Fe1 Pd2 Pt2 Rh1 in No. 26; r2SCAN; Fe 3d projected DOS at the Fermi level (states/eV per Fe atom): 0.44; Rh 4d projected DOS at the Fermi level (states/eV per Rh atom): 1.09; Pd 4d projected DOS at the Fermi level (states/eV per Pd atom): 0.64; Pt 5d projected DOS at the Fermi level (states/eV per Pt atom): 0.69
Eu1 Ga1 in No. 12; r2SCAN; Eu 5d projected DOS at the Fermi level (states/eV per Eu atom): 0.38; Eu 4f projected DOS at the Fermi level (states/eV per Eu atom): 0.58; Ga 4s projected DOS at the Fermi level (states/eV per Ga atom): 0.021; Ga 4p projected DOS at the Fermi level (states/eV per Ga atom): 0.48